Simulation summary

Q: What does r2SCAN+SOC give for the WMoPd4(101) surface (P4/mmm, no. 123) (slab thickness = 10.6 Å)?
A: The work function φ is 4.53 eV.

Q: What does r2SCAN give for a thin (110)-oriented layer of Ca3Pd2Au (roughly 7 Å in thickness, outermost Au sites occupied by Cu)?
A: The work function φ is 3.10 eV.

Task: estimate the PBEsol result for the Ta3Mo3C4(110) surface (P4mm, no. 99) (slab thickness = 4.4 Å).
Answer: work function φ 3.69 eV

Q: What does HISS give for the (100) surface of Fe2PdAl2B2 (Cmmm) (7.2 Å film) (remark: doubtful)?
A: The work function φ is 4.33 eV.

Task: estimate the r2SCAN result for the L12 AgCu3(111) surface (slab thickness = 4.3 Å) (remark: doubtful).
Answer: work function φ 4.68 eV

Task: estimate the PBEsol result for the Ba3Ga2Si4(001) surface (C2/m, no. 12) (slab thickness = 8.8 Å).
Answer: work function φ 3.53 eV

Q: What does r2SCAN give for the FePt2(001) surface (I4_1/amd, no. 141) (slab thickness = 11.5 Å)?
A: The work function φ is 5.17 eV.

Q: What does r2SCAN give for the Pt2NiZn(100) surface (I4/mmm, no. 139) (slab thickness = 5.8 Å)?
A: The work function φ is 5.07 eV.

Q: What does HSE06 give for the (001) surface of TaRh2 (Cmcm) (5.8 Å film)?
A: The work function φ is 4.65 eV.

Task: estimate the LDA result for the SrCuMnTe3(001) surface (P2_1/m, no. 11) (slab thickness = 9.0 Å).
Answer: work function φ 5.21 eV

Task: estimate the HSE06 result for the (110) surface of TaMo3 (Fm-3m) (8.9 Å film).
Answer: work function φ 4.62 eV

Task: estimate the r2SCAN result for a thin (10-10)-oriented layer of La6GaSn2 (slab thickness of about 7 Å, indexed in the ordered cell, La atoms nearest the surface replaced with Ce) (remark: doubtful).
Answer: work function φ 2.75 eV

Task: estimate the LDA result for a thin (110)-oriented layer of Au2Al (roughly 10 Å in thickness, outermost Au sites occupied by Hg).
Answer: work function φ 4.48 eV

Q: What does r2SCAN give for a thin (001)-oriented layer of ZrIr4Sn6 (slab thickness of about 10 Å, indexed in the ordered cell, Sn atoms nearest the surface replaced with Pb)?
A: The work function φ is 4.21 eV.

Task: estimate the PBEsol+SOC result for the (110) surface of MoCo2Al (Fm-3m) (4.1 Å film).
Answer: work function φ 4.85 eV

Task: estimate the HSE06 result for the Fe2PtPdNi2(110) surface (P4/mmm, no. 123) (slab thickness = 11.1 Å).
Answer: work function φ 4.55 eV

Q: What does LDA give for the dibarium nitride(11-20) surface (R-3m, no. 166) (slab thickness = 7.9 Å)?
A: The work function φ is 2.16 eV.

Task: estimate the HSE06 result for a (110) film of Pd8ZnIn2 (about 12 Å thick (on the ordered crystal's own axes), with Cd for the outermost In).
Answer: work function φ 4.49 eV

Q: What does BLYP give for a neutral hydrogen vacancy in a sheet of H2Cd2O3 (28-site supercell) (remark: doubtful)?
A: The work function φ is 4.45 eV.

Task: estimate the PBEsol result for the Hf2CN(001) surface (I4_1/amd, no. 141) (slab thickness = 9.1 Å) (remark: doubtful).
Answer: work function φ 2.99 eV

Task: estimate the r2SCAN+SOC result for the Ti2As(001) surface (Pnma, no. 62) (slab thickness = 12.2 Å).
Answer: work function φ 4.02 eV

Task: estimate the PBEsol result for the (10-10) surface of Hf2Mn3Ga (P63/mmc) (4.2 Å film).
Answer: work function φ 3.81 eV

Q: What does r2SCAN give for the (0001) surface of Ni6ZnGa8 (R-3) (9.7 Å film)?
A: The work function φ is 4.54 eV.

Q: What does r2SCAN give for the Sc5CoAg4(110) surface (P4/mmm, no. 123) (slab thickness = 9.2 Å)?
A: The work function φ is 3.56 eV.